Computed values

Compound	Symmetry	Case	Functional	Remark	Result
Al3Ga5Se5S3	#156	at 6 GPa	PET-OMat-S+D3(BJ) (machine-learned potential)	-	volume per atom 21 Å^3/atom
Cd3Zn2STe4	Cm	at 1 GPa	r2SCAN meta-GGA	-	volume per atom 30 Å^3/atom
CoIr9Ru2	#123	-	r2SCAN meta-GGA	-	average DOS within approximately ±0.4 eV of the Fermi level 0.879 states/eV per atom; near-EF spin polarization -5.00 %
Ag6TiY2	#191	-	PBEsol+DMFT	-	largest lasting magnetic moment of any d shell in the paramagnetic regime 0.670 μ_B; largest instantaneous d-electron local moment 1.823 μ_B; QP mass enhancement 1.216
PdCs2F6	#225	at the lattice parameters of Fr2PdF6	DFT (PBEsol)	-	electron effective mass m* 3.44 m₀
Lu3SbO3	#12	at the lattice parameters of Gd3SbO3	DFT (PBEsol)	-	calculated bandgap energy 0.2 eV
BiBa2Cl	#166	-	SCAN+rVV10	-	calculated bandgap energy 0.8 eV
C6H16ClIN2Zn	#15	at 2 GPa	SevenNet-l3i5+D3(BJ) (machine-learned potential)	without LO-TO splitting	highest Γ-point phonon frequency 3131 cm^-1